Relaxed structures from a DFT study of Sc on Al's site in Al8SbAs7 (F-43m)

They can include metastable forms and reference structures, such as a clean host or a free molecule. Learned potentials proposed many of the starting structures, and made any amorphous part.

A periodic cell (Al31As28Sb4Sc), relaxed in r2SCAN with forces of up to 0.10 eV/Å left:
64
Lattice="0 11.485 0 -11.485 0 0 0 0 11.485" pbc="T T T"
Sb -11.452 0.035 0.003
Al -4.323 1.422 1.421
Al -1.49 4.343 1.421
Al -10.064 7.164 1.42
Al -7.144 9.997 1.421
Al -7.221 4.264 1.452
Al -4.237 7.248 1.487
Al -1.472 10.013 1.486
Sc -9.881 1.606 1.652
As -2.883 0.002 2.866
As -5.756 2.861 2.853
As -8.625 5.73 2.851
As -2.901 5.751 2.874
As -5.735 8.584 2.873
As 0.001 8.603 2.866
As -0.168 2.963 2.963
As -8.525 11.319 2.963
Al -1.506 7.236 4.244
Al -4.251 9.98 4.243
Al -7.217 1.464 4.263
Al -10.022 4.27 4.263
Al -4.333 4.3 4.303
Al -7.187 7.152 4.302
Al -1.494 1.426 4.35
Al -10.06 9.992 4.351
As -8.631 2.855 5.724
As -5.753 5.733 5.735
As -2.874 8.613 5.748
As -0.014 11.473 5.734
As -2.907 2.873 5.756
Sb -0.013 5.764 5.756
As -8.613 8.578 5.756
Sb -5.722 11.474 5.757
Al -10.066 1.42 7.164
Al -7.188 4.299 7.154
Al -1.508 4.252 7.226
Al -4.318 7.168 7.166
Al -7.235 9.978 7.226
Al -1.437 10.049 7.18
Al -4.247 1.488 7.253
Al -9.999 7.239 7.253
As -5.745 2.873 8.589
As -0.003 2.875 8.592
As -8.614 5.741 8.589
As -2.875 5.754 8.609
As -5.733 8.611 8.608
As -0.004 8.624 8.624
As -8.61 11.483 8.592
As -2.862 11.482 8.624
Al -7.151 1.424 10.01
Al -1.484 1.502 9.995
Al -4.259 4.249 9.974
Al -10.063 4.335 10.009
Al -7.237 7.227 9.975
Al -9.984 10.002 9.995
Al -1.438 7.181 10.052
Al -4.305 10.048 10.051
As -8.546 2.941 11.343
As -2.889 2.87 11.476
As -0.014 5.736 11.474
Sb -5.723 5.762 11.471
As -8.615 8.597 11.476
As -2.856 8.63 11.483
As -5.75 11.471 11.473

A periodic cell (Al31As28Sb4Sc, charge -2), relaxed in r2SCAN with forces of up to 0.24 eV/Å left:
64
Lattice="0 11.485 0 -11.485 0 0 0 0 11.485" pbc="T T T"
As -2.888 8.597 0
Sb -11.408 0.077 0.093
Sb -5.859 5.626 0.103
Al -4.288 1.424 1.438
Al -1.511 4.344 1.428
Al -10.062 7.197 1.438
Al -7.141 9.973 1.427
Al -4.291 7.195 1.468
Al -1.482 10.004 1.473
Al -7.44 4.045 1.653
Sc -9.729 1.756 1.78
As -5.667 2.847 2.882
As -8.639 5.818 2.882
As -2.903 5.769 2.876
As -5.717 8.582 2.877
As -0.022 8.603 2.873
As -8.522 11.256 2.95
As -2.882 11.463 2.873
As -0.228 2.963 2.95
Al -7.345 1.575 4.141
Al -9.912 4.142 4.143
Al -1.511 1.432 4.341
Al -4.295 4.292 4.309
Al -7.194 7.189 4.309
Al -1.495 7.219 4.263
Al -10.053 9.974 4.341
Al -4.267 9.99 4.264
Sb -5.794 0.041 5.704
Sb -11.447 5.692 5.705
As -5.753 5.732 5.738
As -0.004 11.482 5.729
As -8.611 2.876 5.799
As -2.905 2.868 5.774
As -8.617 8.58 5.774
As -2.874 8.612 5.756
Al -10.052 1.433 7.189
Al -4.258 1.468 7.242
Al -7.188 4.298 7.204
Al -1.51 4.256 7.23
Al -10.018 7.228 7.241
Al -4.321 7.165 7.179
Al -7.229 9.976 7.229
Al -1.436 10.05 7.183
As -5.718 2.869 8.593
As -0.022 2.871 8.597
As -2.891 5.746 8.628
As -8.617 5.768 8.592
As -5.74 8.595 8.628
As -0.011 8.63 8.631
As -8.614 11.463 8.597
As -2.855 11.475 8.631
Al -7.153 1.422 9.978
Al -1.46 1.476 10.027
Al -10.063 4.332 9.978
Al -4.294 4.258 10.017
Al -7.227 7.192 10.017
Al -10.009 10.025 10.027
Al -1.448 7.179 10.053
Al -4.306 10.038 10.053
As -8.58 2.905 11.244
As -2.885 2.872 11.467
As -0.007 5.74 11.478
As -8.614 8.6 11.467
As -5.745 11.478 11.478

A periodic cell (Al31As28Sb4Sc, charge -2, atomic moments summing to 0.5 μB), relaxed in r2SCAN with forces of up to 0.16 eV/Å left:
64
Lattice="0 11.485 0 -11.485 0 0 0 0 11.485" pbc="T T T"
Sb -5.764 5.722 0.028
Sb -11.397 0.089 0.083
Al -4.309 1.422 1.415
Al -1.501 4.335 1.42
Al -10.065 7.177 1.414
Al -7.151 9.985 1.42
Al -7.298 4.189 1.501
Al -4.249 7.237 1.478
Al -1.464 10.022 1.461
Sc -9.762 1.724 1.716
As -5.728 2.852 2.856
As -8.635 5.758 2.856
As -2.9 5.758 2.874
As -5.728 8.586 2.874
As -0.01 8.603 2.86
As -2.883 11.476 2.86
As -0.204 2.96 2.956
As -8.526 11.282 2.956
Al -7.284 1.495 4.212
Al -9.991 4.202 4.211
Al -1.507 1.427 4.348
Al -4.323 4.289 4.306
Al -7.197 7.163 4.307
Al -1.499 7.227 4.253
Al -10.059 9.979 4.348
Al -4.259 9.986 4.253
Sb -5.75 0.024 5.729
Sb -11.462 5.736 5.729
As -5.757 5.728 5.733
As -2.874 8.612 5.744
As -0.009 11.477 5.728
As -8.623 2.863 5.755
As -2.904 2.876 5.763
As -8.61 8.583 5.763
Al -10.064 1.422 7.167
Al -4.241 1.478 7.244
Al -7.194 4.292 7.173
Al -1.505 4.254 7.216
Al -10.009 7.246 7.244
Al -4.323 7.163 7.156
Al -7.232 9.981 7.216
Al -1.441 10.045 7.167
As -5.724 2.87 8.587
As -0.016 2.87 8.592
As -8.616 5.762 8.587
As -2.876 5.755 8.607
As -5.731 8.61 8.607
As -0.007 8.637 8.625
As -8.616 11.47 8.592
As -2.849 11.479 8.625
Al -7.153 1.418 9.992
Al -1.461 1.472 10.03
Al -10.068 4.334 9.992
Al -4.264 4.253 9.99
Al -7.233 7.222 9.99
Al -10.014 10.025 10.03
Al -1.441 7.184 10.056
Al -4.302 10.046 10.055
As -8.533 2.953 11.269
As -2.881 2.871 11.468
As -0.012 5.737 11.472
As -8.615 8.606 11.468
As -2.86 8.627 11.481
As -5.749 11.474 11.472

A periodic cell (Al31As28Sb4Sc, charge -1, atomic moments summing to 0.3 μB), relaxed in r2SCAN with forces of up to 0.13 eV/Å left:
64
Lattice="0 11.485 0 -11.485 0 0 0 0 11.485" pbc="T T T"
Sb -5.761 5.723 0.021
Sb -11.403 0.083 0.076
Al -4.31 1.423 1.424
Al -1.509 4.341 1.42
Al -10.063 7.176 1.424
Al -7.145 9.977 1.42
Al -7.289 4.197 1.501
Al -4.248 7.238 1.478
Al -1.466 10.02 1.472
Sc -9.774 1.712 1.743
As -5.729 2.855 2.855
As -8.632 5.756 2.855
As -2.904 5.761 2.874
As -5.725 8.582 2.874
As -0.011 8.603 2.864
As -2.883 11.475 2.863
As -0.209 2.968 2.955
As -8.518 11.277 2.956
Al -7.285 1.505 4.204
Al -9.981 4.201 4.204
Al -1.506 1.428 4.341
Al -4.322 4.293 4.298
Al -7.194 7.164 4.298
Al -1.5 7.228 4.251
Al -10.058 9.98 4.342
Al -4.258 9.986 4.25
Sb -5.754 0.022 5.726
Sb -11.464 5.732 5.726
As -5.758 5.729 5.731
As -2.874 8.612 5.747
As -0.009 11.477 5.727
As -8.623 2.863 5.756
As -2.907 2.873 5.76
As -8.613 8.579 5.76
Al -10.06 1.426 7.174
Al -4.245 1.48 7.249
Al -7.192 4.295 7.178
Al -1.504 4.256 7.22
Al -10.006 7.241 7.248
Al -4.321 7.165 7.165
Al -7.23 9.983 7.22
Al -1.436 10.05 7.178
As -5.728 2.872 8.587
As -0.013 2.872 8.592
As -8.614 5.758 8.587
As -2.875 5.754 8.609
As -5.732 8.61 8.608
As -0.005 8.635 8.629
As -8.614 11.473 8.592
As -2.851 11.482 8.629
Al -7.15 1.423 9.989
Al -1.461 1.483 10.019
Al -10.063 4.336 9.988
Al -4.264 4.253 9.981
Al -7.232 7.221 9.982
Al -1.438 7.182 10.049
Al -10.004 10.025 10.019
Al -4.304 10.048 10.048
As -8.547 2.939 11.288
As -2.889 2.868 11.465
As -0.013 5.734 11.474
As -8.618 8.598 11.464
As -2.861 8.625 11.478
As -5.752 11.473 11.473

A periodic cell (Al31As28Sb4Sc), relaxed in r2SCAN:
64
Lattice="0 11.485 0 -11.485 0 0 0 0 11.485" pbc="T T T"
As -5.746 0.02 0.008
As -2.861 2.853 0.021
As -11.463 5.738 0.008
As -8.631 8.623 0.02
Al -4.308 1.428 1.431
Al -1.426 4.311 1.428
Al -10.056 7.176 1.432
Al -7.173 10.057 1.428
Al -9.988 1.496 1.486
Al -7.231 4.252 1.481
Al -4.245 7.239 1.485
Al -1.49 9.994 1.488
As -5.739 2.859 2.849
As -8.624 5.745 2.848
As -8.611 -0.001 2.865
As -2.862 0.017 2.855
As 0 2.872 2.864
As -2.865 5.741 2.862
As -11.467 8.621 2.856
As -5.742 8.619 2.861
Al -7.233 1.492 4.244
Al -9.992 4.251 4.243
Al -1.47 7.244 4.223
Al -4.239 10.014 4.223
Al -1.427 1.432 4.303
Al -4.31 4.287 4.275
Al -7.197 7.174 4.275
Al -10.051 10.057 4.303
As -5.823 5.662 5.646
As -11.471 0.012 5.731
Sb -5.739 0.001 5.736
As -8.63 2.855 5.735
As -2.866 2.873 5.728
Sb -11.483 5.744 5.737
As -8.61 8.618 5.728
As -2.803 8.68 5.678
Al -10.055 1.429 7.168
Al -4.245 1.494 7.228
Al -1.459 4.218 7.231
Al -7.201 4.282 7.158
Al -9.99 7.239 7.228
Sc -4.33 7.154 7.198
Al -7.265 10.025 7.231
Al -1.408 10.076 7.161
As -8.626 0.026 8.615
As -2.864 0.001 8.608
As -11.458 2.857 8.614
As -5.739 2.877 8.605
As -8.608 5.744 8.605
As -11.483 8.62 8.608
As -2.773 5.663 8.693
As -5.822 8.711 8.694
Al -7.17 1.441 10.047
Al -1.488 1.493 9.989
Al -4.235 4.219 10.018
Al -10.043 4.313 10.047
Al -7.265 7.248 10.018
Al -9.992 9.997 9.99
Al -1.397 7.174 10.075
Al -4.31 10.088 10.075
Sb 0.001 0.002 11.483
As -8.609 2.875 11.473
Sb -5.737 5.747 11.476
As -2.865 8.619 11.471

A periodic cell (Al31As28Sb4Sc, charge -2), relaxed in r2SCAN:
64
Lattice="0 11.485 0 -11.485 0 0 0 0 11.485" pbc="T T T"
As -5.737 0.021 0.013
As -2.859 2.862 0.017
As -11.463 5.747 0.012
As -8.623 8.624 0.017
Al -4.295 1.45 1.444
Al -1.441 4.3 1.442
Al -10.035 7.188 1.444
Al -7.184 10.042 1.442
Al -9.979 1.505 1.499
Al -7.246 4.238 1.498
Al -4.235 7.249 1.497
Al -1.509 9.974 1.507
As -2.862 0.035 2.851
As -5.732 2.866 2.856
As -0.004 2.874 2.861
As -2.866 5.739 2.861
As -8.618 5.752 2.857
As -11.448 8.622 2.852
As -5.744 8.618 2.861
As -8.609 11.48 2.861
Al -7.248 1.502 4.229
Al -9.983 4.237 4.229
Al -1.474 7.256 4.199
Al -4.227 10.01 4.199
Al -1.438 1.442 4.299
Al -4.305 4.283 4.282
Al -7.2 7.179 4.282
Al -10.042 10.046 4.299
As -2.78 8.703 5.64
As -11.479 0.006 5.741
As -8.635 2.849 5.725
As -2.867 2.869 5.722
As -5.829 5.655 5.673
Sb -0.002 5.739 5.738
As -8.614 8.617 5.722
Sb -5.746 11.482 5.737
Al -10.049 1.435 7.175
Al -4.236 1.504 7.242
Al -7.221 4.263 7.174
Al -9.979 7.248 7.242
Sc -4.294 7.19 7.18
Al -1.435 10.049 7.184
Al -1.481 4.199 7.258
Al -7.285 10.004 7.259
As -8.629 0.039 8.619
As -2.865 0.001 8.608
As -11.445 2.856 8.618
As -5.743 2.876 8.603
As -8.607 5.74 8.603
As -11.483 8.618 8.607
As -2.774 5.675 8.693
As -5.81 8.709 8.693
Al -7.178 1.448 10.043
Al -1.504 1.508 9.976
Al -4.22 4.21 9.994
Al -10.036 4.305 10.044
Al -7.275 7.263 9.995
Al -9.976 9.98 9.976
Al -1.421 7.181 10.059
Al -4.304 10.064 10.059
As -8.609 2.873 11.467
Sb -5.74 5.743 11.473
As -2.868 8.617 11.466
Sb -0.001 11.483 11.483

A periodic cell (Al31As28Sb4Sc, charge -2, atomic moments summing to 0.5 μB), relaxed in r2SCAN:
64
Lattice="0 11.485 0 -11.485 0 0 0 0 11.485" pbc="T T T"
As -5.743 0.016 0.016
As -2.858 2.856 0.021
As -11.467 5.741 0.016
As -8.628 8.626 0.021
Al -4.305 1.437 1.428
Al -1.441 4.302 1.436
Al -10.047 7.179 1.428
Al -7.182 10.043 1.437
Al -9.984 1.5 1.494
Al -7.238 4.245 1.478
Al -4.242 7.241 1.495
Al -1.501 9.983 1.493
As -2.864 0.031 2.846
As -5.734 2.866 2.841
As -8.617 5.75 2.841
As -11.453 8.62 2.846
As -0.003 2.873 2.867
As -2.874 5.732 2.869
As -5.752 8.61 2.869
As -8.611 11.481 2.867
Al -7.237 1.502 4.234
Al -9.981 4.248 4.234
Al -1.471 7.247 4.206
Al -4.237 10.012 4.206
Al -1.439 1.436 4.31
Al -4.331 4.287 4.306
Al -7.197 7.153 4.306
Al -10.048 10.044 4.31
As -2.761 8.722 5.627
As -11.469 0.015 5.738
Sb -5.742 0.002 5.737
As -8.625 2.859 5.727
As -2.868 2.872 5.73
Sb -11.483 5.742 5.737
As -5.805 5.678 5.685
As -8.612 8.616 5.73
Al -10.047 1.437 7.164
Al -4.242 1.498 7.238
Al -1.479 4.212 7.24
Al -7.2 4.284 7.152
Al -9.985 7.242 7.237
Sc -4.27 7.215 7.182
Al -7.272 10.005 7.24
Al -1.419 10.065 7.167
As -8.624 0.032 8.61
As -11.452 2.86 8.61
As -5.746 2.875 8.606
As -8.609 5.737 8.606
As -0.004 8.615 8.613
As -2.868 11.48 8.612
As -2.778 5.657 8.687
As -5.827 8.706 8.688
Al -1.498 1.502 9.98
Al -4.223 4.21 10.003
Al -7.274 7.261 10.002
Al -9.982 9.986 9.981
Al -7.177 1.439 10.052
Al -10.045 4.307 10.052
Al -1.422 7.162 10.073
Al -4.321 10.062 10.073
Sb -11.483 0.001 11.481
As -8.61 2.874 11.472
Sb -5.736 5.748 11.467
As -2.866 8.617 11.475

A periodic cell (Al31As28Sb4Sc, charge -1, atomic moments summing to 0.2 μB), relaxed in r2SCAN:
64
Lattice="0 11.485 0 -11.485 0 0 0 0 11.485" pbc="T T T"
As -5.734 0.025 0.002
As -2.855 2.863 0.008
As -11.458 5.749 0.002
As -8.619 8.627 0.008
Al -4.296 1.444 1.428
Al -1.427 4.31 1.425
Al -10.038 7.187 1.428
Al -7.172 10.056 1.426
Al -9.979 1.504 1.483
Al -7.231 4.25 1.481
Al -4.236 7.246 1.482
Al -1.494 9.989 1.489
As -2.856 0.032 2.845
As -5.729 2.868 2.846
As -8.614 5.753 2.845
As -11.451 8.626 2.845
As -8.604 0.003 2.855
As -11.479 2.879 2.855
As -2.859 5.745 2.853
As -5.738 8.624 2.853
Al -7.232 1.5 4.23
Al -9.982 4.251 4.23
Al -1.463 7.254 4.204
Al -4.229 10.02 4.204
Al -1.426 1.442 4.293
Al -4.303 4.292 4.273
Al -7.19 7.18 4.273
Al -10.041 10.057 4.294
As -2.782 8.701 5.646
As -11.469 0.014 5.728
Sb -5.74 0.002 5.733
As -8.625 2.858 5.721
As -2.862 2.875 5.717
Sb -11.482 5.743 5.733
As -5.819 5.664 5.654
As -8.608 8.621 5.717
Al -10.045 1.437 7.161
Al -4.237 1.502 7.226
Al -1.466 4.211 7.239
Al -7.202 4.28 7.156
Al -9.98 7.246 7.226
Sc -4.3 7.183 7.177
Al -7.271 10.017 7.24
Al -1.415 10.067 7.164
As -8.623 0.038 8.608
As -2.859 0.006 8.6
As -11.444 2.86 8.608
As -5.737 2.881 8.596
As -8.603 5.745 8.596
As -11.476 8.624 8.6
As -2.769 5.675 8.683
As -5.808 8.714 8.684
Al -7.168 1.448 10.038
Al -1.489 1.504 9.975
Al -4.222 4.222 9.995
Al -10.036 4.315 10.039
Al -7.262 7.26 9.995
Al -9.978 9.995 9.976
Al -1.405 7.181 10.057
Al -4.302 10.077 10.057
Sb -11.48 0.004 11.476
As -8.603 2.879 11.462
Sb -5.735 5.749 11.464
As -2.861 8.621 11.461

A periodic cell (Al63As56Sb8Sc), relaxed in r2SCAN with forces of up to 0.10 eV/Å left:
128
Lattice="-11.485 0 11.485 0 11.485 11.485 -11.485 11.485 0" pbc="T T T"
As -2.866 2.856 0.023
Sb -5.741 5.741 -0.002
As -8.631 8.618 0.026
Sb -11.486 11.483 0.006
As -2.869 0.022 2.856
As -5.738 2.87 2.873
As -0.006 2.869 2.874
As -8.614 5.746 2.872
As -2.873 5.738 2.873
As -11.464 8.616 2.858
As -5.746 8.612 2.874
As -8.615 11.478 2.875
Al -4.312 4.312 4.311
Al -7.174 7.174 4.312
Al -10.05 10.053 4.314
Al -12.919 12.92 4.314
As -8.614 2.869 5.749
As -2.873 2.872 5.741
As -5.742 5.743 5.744
Sb 0 5.743 5.744
As -8.613 8.611 5.741
As -2.871 8.614 5.749
As -14.272 8.693 5.665
Sb -17.227 11.479 5.747
As -11.47 11.5 5.741
Sb -5.741 11.485 5.745
As -8.628 14.342 5.747
Al -7.175 4.312 7.174
Al -9.992 7.238 7.239
Al -4.311 7.176 7.174
Al -7.236 9.992 7.238
Al -12.89 10.079 7.171
Al -10.054 12.918 7.178
Al -15.733 12.978 7.239
Al -12.979 15.734 7.238
As -8.633 0.024 8.62
As -11.465 2.856 8.621
As -5.746 2.872 8.613
As -8.613 5.738 8.613
As -2.871 5.748 8.615
As -11.493 8.612 8.619
As -5.737 8.614 8.614
As -0.006 8.613 8.614
As -14.357 11.476 8.617
As -8.615 11.489 8.616
As -2.871 11.479 8.614
As -11.481 14.355 8.616
As -5.748 14.354 8.617
As -8.615 17.22 8.615
As -14.287 5.671 8.686
As -17.308 8.693 8.701
Al -7.237 7.238 9.991
Al -9.99 9.99 9.992
Al -12.98 12.98 9.992
Al -15.732 15.734 9.992
Al -10.049 4.313 10.055
Al -12.893 7.161 10.079
Al -15.804 10.081 10.084
Al -4.311 10.055 10.055
Al -18.658 12.922 10.054
Al -7.174 12.915 10.055
Al -10.056 15.796 10.054
Al -12.915 18.66 10.056
As -8.614 2.871 11.481
As -11.471 5.737 11.501
Sb -5.742 5.743 11.486
As -14.354 8.613 11.479
As -8.614 8.612 11.492
As -2.872 8.612 11.481
As -17.233 11.501 11.504
Sb -11.483 11.486 11.486
As -5.744 11.484 11.488
As -14.357 14.355 11.491
As -8.613 14.357 11.48
As -11.486 17.225 11.487
Al -12.916 4.312 12.923
Al -10.054 7.175 12.917
Al -18.659 10.055 12.924
Al -7.175 10.053 12.917
Al -15.795 12.919 12.919
Al -4.314 12.918 12.917
Al -12.918 15.796 12.916
Al -10.055 18.655 12.919
Al -15.732 7.238 12.979
Al -12.978 9.992 12.98
Al -21.475 12.98 12.982
Al -9.989 12.982 12.98
Al -18.722 15.735 12.978
Al -7.236 15.734 12.981
Al -15.733 18.722 12.981
Al -12.981 21.475 12.98
As -8.628 5.745 14.344
As -17.226 14.343 14.345
As -11.479 8.614 14.356
As -5.749 8.611 14.359
As -14.355 11.49 14.356
As -8.613 11.479 14.357
As -11.49 14.357 14.357
As -14.358 17.219 14.357
Al -12.979 7.239 15.734
Al -15.732 9.992 15.733
Al -18.723 12.976 15.734
Al -7.236 12.979 15.735
Al -21.479 15.733 15.734
Al -9.989 15.733 15.735
Al -12.952 18.721 15.705
Al -15.728 21.502 15.705
Al -10.053 10.054 15.796
Al -12.915 12.916 15.796
Al -15.802 15.772 15.776
Al -18.682 18.648 15.775
As -8.613 8.613 17.223
As -11.484 11.485 17.226
As -14.354 14.354 17.223
As -17.3 17.149 17.159
Sb -11.488 17.224 17.231
Al -12.915 10.056 18.659
Al -10.056 12.919 18.658
Al -15.733 12.98 18.723
Al -12.956 15.706 18.731
Al -18.682 15.771 18.656
Al -21.476 18.723 18.723
Sc -15.796 18.685 18.659
Al -18.754 21.504 18.731
Al -12.979 12.976 21.479
Al -15.725 15.706 21.501
Al -18.753 18.724 21.506
Al -21.48 21.477 21.478

A periodic cell (Al31As28Sb4Sc), relaxed in HSE06:
64
Lattice="0 11.485 0 -11.485 0 0 0 0 11.485" pbc="T T T"
As -5.745 0.019 0.009
As -2.863 2.855 0.019
As -11.465 5.739 0.008
As -8.629 8.621 0.019
Al -4.308 1.429 1.432
Al -1.428 4.311 1.429
Al -10.055 7.176 1.432
Al -7.173 10.056 1.429
Al -9.989 1.495 1.487
Al -7.23 4.254 1.481
Al -4.246 7.237 1.486
Al -1.489 9.995 1.487
As -5.738 2.86 2.85
As -8.624 5.745 2.85
As -2.863 0.018 2.855
As -0.001 2.873 2.865
As -2.865 5.742 2.864
As -11.466 8.621 2.855
As -5.742 8.618 2.864
As -8.611 11.483 2.866
Al -7.233 1.492 4.245
Al -9.992 4.251 4.245
Al -1.471 7.246 4.224
Al -4.237 10.013 4.224
Al -1.428 1.433 4.304
Al -4.31 4.287 4.277
Al -7.197 7.174 4.277
Al -10.05 10.056 4.305
As -5.818 5.666 5.649
As -11.471 0.013 5.731
Sb -5.737 0 5.735
As -8.627 2.857 5.738
As -2.867 2.873 5.73
Sb 0.001 5.747 5.735
As -8.61 8.616 5.73
As -2.806 8.678 5.681
Al -10.054 1.43 7.168
Al -4.247 1.493 7.229
Al -1.46 4.221 7.231
Al -7.198 4.285 7.158
Al -9.991 7.237 7.229
Sc -4.329 7.155 7.195
Al -7.262 10.024 7.232
Al -1.409 10.075 7.159
As -8.626 0.025 8.614
As -11.458 2.857 8.614
As -5.742 2.877 8.606
As -8.607 5.742 8.606
As 0 8.619 8.607
As -2.865 11.483 8.606
As -2.779 5.669 8.688
As -5.815 8.705 8.688
Al -7.171 1.439 10.047
Al -1.49 1.493 9.989
Al -4.236 4.221 10.015
Al -10.044 4.313 10.047
Al -7.263 7.248 10.015
Al -9.991 9.994 9.989
Al -1.399 7.174 10.075
Al -4.31 10.085 10.075
Sb -11.481 0.003 11.48
As -8.609 2.875 11.473
Sb -5.736 5.748 11.471
As -2.866 8.617 11.472

A periodic cell (Al31As28Sb4Sc, charge -1, net moment 1 μB), relaxed in HSE06:
64
Lattice="0 11.485 0 -11.485 0 0 0 0 11.485" pbc="T T T"
As -5.733 0.024 0.001
As -2.856 2.864 0.01
As -11.458 5.75 0.001
As -8.619 8.627 0.01
Al -4.296 1.445 1.429
Al -1.427 4.311 1.426
Al -10.037 7.186 1.429
Al -7.172 10.055 1.426
Al -9.98 1.503 1.483
Al -7.229 4.253 1.48
Al -4.235 7.247 1.483
Al -1.495 9.988 1.489
As -2.856 0.033 2.844
As -5.73 2.87 2.847
As -8.613 5.753 2.847
As -11.45 8.626 2.844
As -8.604 0.002 2.856
As -11.481 2.879 2.856
As -2.859 5.744 2.854
As -5.739 8.623 2.854
Al -7.232 1.499 4.231
Al -9.983 4.251 4.231
Al -1.465 7.256 4.202
Al -4.227 10.018 4.202
Al -1.427 1.443 4.295
Al -4.302 4.293 4.274
Al -7.19 7.181 4.274
Al -10.04 10.056 4.295
As -2.786 8.697 5.647
As -11.469 0.013 5.729
As -8.624 2.859 5.724
As -2.863 2.875 5.718
As -5.809 5.674 5.66
Sb 0.001 5.747 5.73
As -8.608 8.62 5.718
Sb -5.736 11.484 5.73
Al -10.045 1.438 7.162
Al -4.237 1.502 7.227
Al -1.466 4.212 7.238
Al -7.199 4.284 7.156
Al -9.981 7.246 7.227
Sc -4.294 7.188 7.185
Al -7.27 10.017 7.238
Al -1.419 10.064 7.163
As -8.622 0.038 8.608
As -2.861 0.003 8.599
As -11.445 2.861 8.608
As -5.738 2.882 8.596
As -8.601 5.744 8.595
As -11.48 8.622 8.599
As -2.772 5.675 8.68
As -5.808 8.71 8.68
Al -7.168 1.448 10.038
Al -1.492 1.505 9.974
Al -4.223 4.22 9.995
Al -10.035 4.314 10.038
Al -7.263 7.26 9.995
Al -9.978 9.991 9.974
Al -1.409 7.181 10.054
Al -4.301 10.073 10.054
Sb -11.48 0.003 11.472
As -8.603 2.879 11.464
Sb -5.731 5.752 11.459
As -2.862 8.62 11.461

A periodic cell (Al31As28Sb4Sc, charge -2), relaxed in HSE06:
64
Lattice="0 11.485 0 -11.485 0 0 0 0 11.485" pbc="T T T"
As -5.735 0.02 0.011
As -2.86 2.862 0.018
As -11.464 5.748 0.01
As -8.622 8.623 0.018
Al -4.296 1.45 1.445
Al -1.441 4.3 1.441
Al -10.034 7.188 1.445
Al -7.184 10.043 1.441
Al -9.982 1.502 1.497
Al -7.243 4.241 1.495
Al -4.234 7.25 1.499
Al -1.511 9.972 1.509
As -2.862 0.037 2.851
As -5.732 2.869 2.859
As -0.003 2.874 2.862
As -2.865 5.738 2.861
As -8.615 5.752 2.859
As -11.447 8.622 2.852
As -5.746 8.619 2.861
As -8.61 11.48 2.862
Al -7.246 1.5 4.232
Al -9.984 4.238 4.232
Al -1.476 7.258 4.197
Al -4.226 10.008 4.198
Al -1.439 1.443 4.3
Al -4.304 4.285 4.284
Al -7.198 7.18 4.284
Al -10.041 10.045 4.3
As -2.787 8.697 5.642
As -11.48 0.004 5.742
As -8.632 2.852 5.727
As -2.869 2.87 5.723
As -5.817 5.667 5.68
Sb -0.006 5.742 5.738
As -8.613 8.615 5.723
Sb -5.742 11.478 5.738
Al -10.049 1.435 7.175
Al -4.237 1.504 7.243
Al -7.216 4.268 7.173
Al -9.98 7.247 7.243
Sc -4.287 7.197 7.191
Al -1.44 10.044 7.183
Al -1.48 4.199 7.257
Al -7.285 10.004 7.257
As -8.628 0.039 8.618
As -11.445 2.856 8.618
As -5.745 2.877 8.602
As -8.607 5.739 8.602
As -0.001 8.617 8.606
As -2.867 11.483 8.606
As -2.779 5.674 8.688
As -5.81 8.705 8.688
Al -7.179 1.448 10.043
Al -1.507 1.508 9.974
Al -4.22 4.208 9.993
Al -10.035 4.305 10.043
Al -7.276 7.263 9.993
Al -9.976 9.977 9.974
Al -1.426 7.182 10.055
Al -4.302 10.058 10.055
As -8.61 2.874 11.469
Sb -5.736 5.747 11.466
As -2.869 8.615 11.466
Sb -0.004 11.48 11.479

A periodic cell (Al31As28Sb4Sc), relaxed in DD-RSH-CAM:
64
Lattice="0 11.485 0 -11.485 0 0 0 0 11.485" pbc="T T T"
As -5.745 0.019 0.009
As -2.863 2.854 0.02
As -11.465 5.739 0.009
As -8.63 8.621 0.02
Al -4.308 1.429 1.432
Al -1.428 4.311 1.429
Al -10.055 7.176 1.432
Al -7.173 10.056 1.429
Al -9.988 1.496 1.488
Al -7.23 4.253 1.481
Al -4.246 7.238 1.486
Al -1.49 9.994 1.487
As -5.738 2.86 2.85
As -8.624 5.746 2.85
As -2.862 0.019 2.855
As -0.001 2.873 2.865
As -2.865 5.741 2.864
As -11.465 8.621 2.855
As -5.742 8.619 2.864
As -8.611 11.483 2.866
Al -7.233 1.492 4.245
Al -9.992 4.251 4.245
Al -1.471 7.247 4.223
Al -4.237 10.013 4.223
Al -1.428 1.433 4.305
Al -4.31 4.287 4.277
Al -7.197 7.174 4.276
Al -10.05 10.055 4.305
As -5.819 5.665 5.648
As -11.471 0.013 5.731
Sb -5.737 -0.001 5.735
As -8.628 2.856 5.738
As -2.867 2.873 5.729
Sb 0.001 5.747 5.735
As -8.61 8.616 5.729
As -2.804 8.68 5.68
Al -10.054 1.429 7.168
Al -4.247 1.494 7.229
Al -1.46 4.22 7.232
Al -7.199 4.285 7.159
Al -9.99 7.237 7.229
Sc -4.329 7.155 7.194
Al -7.264 10.024 7.232
Al -1.408 10.075 7.16
As -8.627 0.026 8.614
As -11.458 2.857 8.614
As -5.742 2.877 8.606
As -8.607 5.742 8.606
As -0.001 8.619 8.607
As -2.865 11.483 8.606
As -2.778 5.668 8.689
As -5.816 8.706 8.69
Al -7.171 1.439 10.048
Al -1.49 1.493 9.989
Al -4.236 4.22 10.015
Al -10.045 4.313 10.048
Al -7.264 7.248 10.016
Al -9.991 9.994 9.989
Al -1.398 7.174 10.075
Al -4.31 10.085 10.075
Sb -11.481 0.003 11.48
As -8.609 2.875 11.473
Sb -5.736 5.748 11.471
As -2.866 8.617 11.472
